Calculated properties

When gaseous Zr(NHtBu)(OMe)3⁻ (doublet, anion of: (tert-butylamido)trimethoxozirconium) is calculated with ωB97X-D3(BJ) (remark: the ion is at best metastable), the net atomic charge of zirconium in the Hirshfeld scheme is 0.46 e, the Hirshfeld group charge of t-BuNH is -0.35 e, the lowest net charge (Hirshfeld) on an individual methoxido ligand is -0.39 e, the max. Hirshfeld charge per OMe ligand is -0.36 e, the Zr Hirshfeld spin population is 0.78 and the Hirshfeld spin population on the t-BuNH ligand is 0.04.

We ran ωB97X-D3(BJ) on gaseous Zr(tBu)(OMe)3⁻ (doublet, anion of: (tert-butyl)trimethoxozirconium) (remark: the ion is at best metastable) and found that its net atomic charge of zirconium in the Hirshfeld scheme is 0.48 e, its Hirshfeld charge q(tBu) is -0.41 e, its Hirshfeld charge on each methoxy ligand is -0.36 e, its Zr Hirshfeld spin population is 0.79, its tBu Hirshfeld spin population is 0.06 and its lowest Hirshfeld spin population among the individual methoxo ligands is 0.03.